{"compound": "ordered Sn0.25Si0.75O2", "space_group": "Fmm2", "system": "at 4 gigapascals", "method": "DFT-LDA", "electron band mass [m_e]": 0.97}
{"compound": "yttrium orthoaluminate (YAlO3)", "space_group": "R32", "method": "DFT (PBE)", "electron band mass [m_e]": 0.51}
{"compound": "La2LuAlO6", "space_group": "R3", "method": "DFT (PBE)", "electron band mass [m_e]": 0.62}
{"compound": "Ge4SSe2Te", "space_group": "Pm", "system": "-1% biaxial strain in the (001) plane", "method": "rev-vdW-DF2", "electron band mass [m_e]": 0.27}
{"compound": "ordered Mo0.5W0.5S0.5Se1.5", "space_group": "P3m1", "system": "under uniaxial strain of +1.5% in the [0001] direction", "method": "rev-vdW-DF2", "remark": "doubtful", "electron band mass [m_e]": 0.58}
{"compound": "GeSi7C8", "space_group": "P3m1", "system": "+1.5% uniaxial strain along [0001]", "method": "DFT (PBEsol)", "electron band mass [m_e]": 0.35}
{"compound": "ordered Hf0.4Zr0.6O2", "space_group": "R-3m", "method": "DFT (PBE)", "electron band mass [m_e]": 0.94}
{"compound": "PbZrO3", "space_group": "P4mm", "method": "DFT (PBEsol)", "electron band mass [m_e]": 0.33}
{"compound": "Pb2SnTiO6", "space_group": "P4mm", "method": "DFT (PBE)", "electron band mass [m_e]": 0.46}
{"compound": "ordered Sc0.5In0.5N", "space_group": "R-3m", "system": "+3% uniaxial deformation along [0001], cell otherwise fixed", "method": "r2SCAN meta-GGA", "electron band mass [m_e]": 0.69}
{"compound": "BiSbI6", "system": "ultrathin sheet, uniaxial strain ε_xx = +1%, x ∥ shortest lattice vector", "method": "DFT (PBE)", "electron band mass [m_e]": 0.52}
{"compound": "titanium orthosilicate (TiSiO4)", "space_group": "Ima2", "system": "at 3 gigapascals", "method": "DFT (PBE)", "remark": "doubtful", "electron band mass [m_e]": 7.43}
{"compound": "Zn2TiSnO6", "space_group": "R3", "system": "under uniaxial strain of +1% in the [0001] direction", "method": "vdW-DF2", "electron band mass [m_e]": 1.26}
{"compound": "karrooite (magnesium dititanate)", "method": "DFT (PBEsol)", "remark": "doubtful", "electron band mass [m_e]": 1.77}
{"compound": "ordered In0.5Al0.5P0.25Sb0.75", "space_group": "Pmm2", "method": "DFT (PBEsol)", "remark": "doubtful", "electron band mass [m_e]": 0.05}
{"compound": "ordered Hg0.5Zn0.5S", "space_group": "Cm", "system": "under uniaxial strain of +3% in the [010] direction", "method": "DFT (PBEsol)", "electron band mass [m_e]": 0.07}
{"compound": "MnPbS2", "space_group": "C2/m", "method": "DFT (PBE)", "remark": "doubtful", "electron band mass [m_e]": 0.29}
{"compound": "HfSi5N8", "space_group": "Pm", "method": "GLLB-SC", "electron band mass [m_e]": 0.92}
{"compound": "B2NAs", "space_group": "P-6m2", "method": "rev-vdW-DF2", "electron band mass [m_e]": 0.34}
{"compound": "MgCdZnO3", "space_group": "P21", "system": "+3% biaxial strain in the (001) plane, other dimensions held", "method": "r2SCAN meta-GGA", "electron band mass [m_e]": 0.24}
{"compound": "ordered Sn0.2Si0.8", "space_group": "Cm", "system": "+1% (010) biaxial strain, out-of-plane dimension fixed", "method": "DFT (PBE)", "remark": "doubtful: the gap is so narrow that the bands may be inverted", "electron band mass [m_e]": 0.25}
{"compound": "LaNaTi2O6", "space_group": "P4/mmm", "method": "DFT (PBE)", "remark": "doubtful", "electron band mass [m_e]": 0.65}
{"compound": "Ga4Cl7", "space_group": "R-3m", "method": "DFT (PBEsol)", "electron band mass [m_e]": 0.66}
{"compound": "thallium bismuth sulfide (TlBiS2)", "space_group": "R-3m", "method": "GLLB-SC", "electron band mass [m_e]": 0.22}
{"compound": "ordered Mg0.75Zn0.25O", "space_group": "C2/m", "system": "-1.2% biaxial strain parallel to (001)", "method": "vdW-DF-C09", "electron band mass [m_e]": 0.31}
{"compound": "ordered Ba0.5Sr0.5HfO3", "space_group": "P4/mmm", "method": "SCAN", "electron band mass [m_e]": 0.48}
{"compound": "SrCaZr2O6", "space_group": "Cmmm", "system": "on the lattice of BaCaZr2O6", "method": "DFT (PBEsol)", "electron band mass [m_e]": 0.53}
{"compound": "ordered Ge0.5Si2.5N4", "space_group": "Pm", "method": "RPBE", "electron band mass [m_e]": 0.48}
{"compound": "barium monoxide (BaO)", "space_group": "P4/nmm", "system": "in the PbO lattice", "method": "vdW-DF-cx", "electron band mass [m_e]": 0.40, "experiment": "unstrained BaO (phase not stated): electron mass = 0.59 m_e (600 K, Hall mobility)"}
{"compound": "ordered GaP0.2As0.8", "space_group": "I-4m2", "method": "DFT (PBEsol)", "electron band mass [m_e]": 0.04}
{"compound": "silver tantalate (AgTaO3)", "space_group": "R-3c", "system": "+4.5% uniaxial deformation along [1-100], cell otherwise fixed", "method": "DFT-LDA", "remark": "doubtful", "electron band mass [m_e]": 0.44}
{"compound": "ordered Hf0.5Zr0.5GeO4", "space_group": "Pmmm", "system": "+1% biaxial strain parallel to (001)", "method": "DFT (PBE)", "electron band mass [m_e]": 0.24}